Calculated properties

formula; space group; case; functional; remark; result
rhenium molybdenum telluride (ReMo₂Te₆); C2/m; -; r2SCAN+rVV10; -; average of the 10 shortest interatomic distances from the Re site 2.927 Å
Hf-Ir-Ni compound Hf₂Ir₃Ni₄; C2/m; -; r2SCAN; -; average DOS within approximately ±0.2 eV of the Fermi level 0.863 states/eV per atom
MgAg₂SiSSe₃; Cm; -; OFR2; -; mean atomic volume 23.7 Å³ per atom
BaNiTe₂O₈; R3̄; spins up-up-down; HLE16; -; net spin moment 0.06 μB/atom
Sn6In6P2N; C2/m; -; PBEsol; -; formation enthalpy 0.07 eV atom⁻¹
Ni-Co-Al compound Ni₂CoAl₃; P3m1; -; AM05; -; mean atomic volume 12.4 Å³ per atom
Ni₄BSi; P4/mmm; -; MACE-MPA-0 (machine-learned potential); -; mean atomic volume 11.1 Å³ per atom
Mo-Ru compound MoRu₃; Pmm2; -1% uniaxial strain along [010]; r2SCAN; -; mean atomic volume 14.0 Å³ per atom
C₇H₁₀N₂O₂; P1̄; at 2 GPa; r2SCAN+D3(BJ); -; lowest optical-branch frequency at the BZ center (negative for an imaginary mode) 79.99 cm^-1
titanium molybdenum silicide (TiMo₃Si₈); Pm; -; PET-MAD-S 1.6 (machine-learned potential); -; formation enthalpy -0.43 eV atom⁻¹
CsHAs₂MoO₉; P2₁/c; -; r2SCAN; -; "isotropic shear modulus μ (Hill approximation) 10.79 GPa; E_VRH 27.49 GPa; isotropic Poisson ratio (VRH) 0.273; polycrystalline longitudinal elastic wave velocity vl 3.033 km s⁻¹; S-wave velocity of the polycrystalline material 1.694 km s⁻¹; θD from the mean sound velocity 220.5 K"
Ag₂CoGeSe₄; Pmn2₁; spins 90° spiral; HISS; -; net spin moment 0.00 μB/atom
scandium gold oxide (ScAu₂O₄); I4₁/a; -; MACE-MPA-0 (machine-learned potential); -; bulk modulus K 135 GPa
Nb₂GaC MAX phase; -; +1% uniaxial strain along [0001]; PBEsol; -; "average DOS within approximately ±0.2 eV of the Fermi level 0.424 states/eV per atom; strain energy 0.931 meV/atom; uniaxial stress σ (positive in tension) 2.034 GPa"
hafnium tin oxide (Hf₃SnO₈); P4̄m2; -; PBEsol; -; formation enthalpy -3.04 eV atom⁻¹
magnesium cadmium tin sulfide (Mg₄CdSnS₆); P2/m; -; SCAN; -; conduction-band effective mass 0.33 mₑ
B8 AlAs; -; -; HSE06; -; average DOS within approximately ±0.2 eV of the Fermi level 0.136 states/eV per atom
yttrium titanium nitride (Y₂TiN₃); Cmmm; -; WC; doubtful: it includes the strain energy of another functional's geometry; formation enthalpy -1.95 eV atom⁻¹
Al-Co-Ni compound Al₃CoNi; P3m1; -; GW (G0W0 from PBE); -; calculated energy gap 0.00 eV
indium tin fluoride (In₂SnF₆); C2/m; -; PET-OMat-S (machine-learned potential); -; lowest optical-branch frequency at the BZ center (negative for an imaginary mode) 38.52 cm^-1
BaLa2O4; Fd-3m; -; PBEsol; -; mean atomic volume 20.1 Å³ per atom
iron nickel titanium oxide (FeNiTi₂O₆); R3; -; SCAN+rVV10; -; formation enthalpy -2.65 eV atom⁻¹
cadmium mercury sulfide (Cd₆HgS₇); R3m; -; r2SCAN; -; calculated energy gap 1.00 eV
Ta3Mo5; R32; -; MACE-MPA-0 (machine-learned potential); -; bulk modulus K 186 GPa